SnZnLa (P63/mmc) by r2SCAN -> density 6.80 g/cm3, E_hull (compound itself excluded from the hull) -90 meV atom⁻¹, E_coh per atom 3.66 eV/atom, density of states at the Fermi level 0.15 per eV per atom